crystal & symmetry & functional & result \\
\hline
Ti5Nb & Cmmm, #65 & r²SCAN & nearest neighbours (Ti–Nb) 2.79 Å; nearest neighbours (Ti–Ti) 2.85 Å \\
AgPbMgCl5 & C2/c, #15 & r2SCAN+rVV10 & nearest neighbours (Mg–Cl) 2.40 Å; nearest neighbours (Ag–Cl) 2.59 Å; nearest neighbours (Pb–Cl) 2.86 Å \\
C6H8CuN10O2 & P2_1/c, #14 & r2SCAN+rVV10 & nearest neighbours (N–H) 1.03 Å; nearest neighbours (C–H) 1.09 Å; nearest neighbours (C–O) 1.25 Å; nearest neighbours (N–N) 1.30 Å; nearest neighbours (C–N) 1.33 Å; nearest neighbours (Cu–N) 1.94 Å \\
CaAu3In2 & P6/mmm, #191 & r²SCAN & nearest neighbours (Au–In) 2.81 Å; nearest neighbours (Ca–In) 3.39 Å \\
PdGaTeO6 & C2/c, #15 & r²SCAN & nearest neighbours (Te–O) 1.90 Å; nearest neighbours (Ga–O) 1.94 Å; nearest neighbours (Pd–O) 2.06 Å \\
Pd2PtZn6 & C2/c, #15 & r²SCAN & nearest neighbours (Pd–Zn) 2.60 Å; nearest neighbours (Pt–Zn) 2.60 Å \\
MgAsS2Br & C2/m, #12 & r2SCAN+rVV10 & nearest neighbours (As–S) 2.26 Å; nearest neighbours (Mg–S) 2.54 Å; nearest neighbours (Mg–Br) 2.59 Å \\
TiTaSi & P-62m, #189 & r²SCAN & nearest neighbours (Ti–Si) 2.46 Å; nearest neighbours (Ta–Si) 2.70 Å \\